transition-state theory on r²SCAN+rVV10 (no better than guessing on published processes) run on Co(0001), with a full layer of H in fcc hollows versus amorphous SiO2 with 4.1 OH per nm², initial uptake of HfCl4 after the inhibitor (dimethylamino)trimethylsilane (100 Pa; a full layer wherever it stays), p_precursor = 10 Pa (remark: this method missed its lab check on sticking probabilities; first steps on ideal surfaces, not a film's selectivity; one patch of a glass that a learned potential made; the limits are for a further step that takes 1 s or no time; the slab has a lower form; this approach missed its lab check on selectivity; uptake on H-covered Co may be too high; uptake on SiO2 may be too high) finished: lower limit of log10 of the uptake rate on H-covered Co over that on SiO2 (150 °C) = -5.6, lower limit of log10 of the uptake rate on H-covered Co over that on SiO2 (250 °C) = -6.8, upper limit of log10 of the uptake rate on H-covered Co over that on SiO2 (150 °C) = 5.5, upper limit of log10 of the uptake rate on H-covered Co over that on SiO2 (250 °C) = 4.5